When YPd4CuIn2 in R-3m is calculated with r²SCAN, the imaginary part of the interband dielectric function at 0.5 eV is 52, the imaginary part of the interband dielectric function at 0.75 eV is 30, the imaginary part of the interband dielectric function at 1 eV is 22, the imaginary part of the interband dielectric function at 1.25 eV is 19, the imaginary part of the interband dielectric function at 1.5 eV is 16 and the imaginary part of the interband dielectric function at 2 eV is 11.